DFT results

We ran HSE06 on PtCoNi2Si2 (P4mm) (on the lattice of PtPdNi2Si2) and found that its lowest ω<sub>opt</sub>(Γ) (< 0 if imaginary) is 97.23 cm⁻¹.
We ran r2SCAN on Hf2RuCu (Fm-3m) (+1.6% uniaxial strain along [110], other dimensions held) and found that its lowest ω<sub>opt</sub>(Γ) (< 0 if imaginary) is 105.3 cm⁻¹.
When Nb<sub>2</sub>Pt (I4/mcm) is calculated with PET-MAD-S 1.6 (machine-learned potential), the lowest ω<sub>opt</sub>(Γ) (< 0 if imaginary) is 89.16 cm⁻¹.
When ordered GaP<sub>0.4</sub>Sb<sub>0.6</sub> (Imm2) is calculated with PBEsol, the lowest ω<sub>opt</sub>(Γ) (< 0 if imaginary) is 48.06 cm⁻¹, the mean κ<sub>lat</sub> (T = 300 K) is 15.83 W/mK and the Tr(κ<sub>L</sub>)/3 at room temperature with zero isotopic mass variance is 16.18 W/mK.